Computed values

At the HSEsol level, the (0001) surface plane of HfGe2 (hafnium digermanide) (space group P6222) (11.6 Å film) (remark: doubtful: it includes the strain energy of another functional's geometry) shows a surface energy of 1.91 J/m².

According to HISS, the (10-10) surface plane of MgPdF6 (space group R-3) (7.2 Å film) (remark: doubtful: it includes the strain energy of another functional's geometry) has a surface energy of 1.77 J/m².

At the hybrid DFT (HSE06) level, the (110) surface plane of Y4CN (space group Imma) (10.0 Å film) (remark: doubtful: it includes the strain energy of another functional's geometry) shows a surface energy of 0.95 J/m².

At the hybrid DFT (HSE06) level, the (110) surface of Zr2MnRh (space group P4/mmm) (4.5 Å film) (remark: doubtful: it includes the strain energy of another functional's geometry) shows a surface energy of 2.25 J/m².

At the PET-OMat-S (machine-learned potential) level, the (11-20) surface plane of Nb4B2SnGe (space group P-6m2) (8.2 Å film) shows a surface energy of 2.27 J/m².

According to PET-OMAD-S (machine-learned potential), the (010) surface plane of Zr2AlSi2 (space group C2/c) (7.8 Å film) has a surface energy of 1.74 J/m².

According to DFT (r2SCAN), the (101) surface plane of Ti5GeSb2 (space group I4/mcm) (6.9 Å film) has a surface energy of 1.58 J/m².

At the EAM (force field) level, the (100) surface plane of Fe4Pt2Pd2Ni (space group C2/m) (21.5 Å film) shows a surface energy of 2.17 J/m².

According to DFT (r2SCAN), the (010) surface plane of LaYPt2 (space group Amm2) (11.5 Å film) has a surface energy of 1.25 J/m².

At the DFT (r2SCAN) level, the (10-10) surface plane of CeSn (space group P63/mmc) (11.3 Å film) shows a surface energy of 0.66 J/m².

At the AM05 level, the (010) surface plane of Pd4CuSn (space group C2/m) (4.3 Å film) (remark: doubtful: it includes the strain energy of another functional's geometry) shows a surface energy of 1.77 J/m².

At the hybrid DFT (HSE06) level, the (110) surface plane of Ta2Sn (space group I4/mmm) (10.0 Å film) (remark: doubtful: it includes the strain energy of another functional's geometry) shows a surface energy of 1.82 J/m².

At the DFT (r2SCAN) level, the (001) surface plane of MnGaGe (space group I4/mmm) (11.5 Å film) shows a surface energy of 0.97 J/m².

At the HSE12 level, the (110) surface plane of MnPd3Al4 (space group P4/mmm) (6.3 Å film) (remark: doubtful: it includes the strain energy of another functional's geometry) shows a surface energy of 1.21 J/m².

According to PET-OMat-S (machine-learned potential), the (010) surface plane of LaScC (space group Pmmn) (4.6 Å film) has a surface energy of 0.61 J/m².

At the hybrid DFT (HSE06) level, the (100) surface of Sr2MnO3Cl (space group P4/nmm) (5.8 Å film) (remark: doubtful: it includes the strain energy of another functional's geometry) shows a surface energy of 0.84 J/m².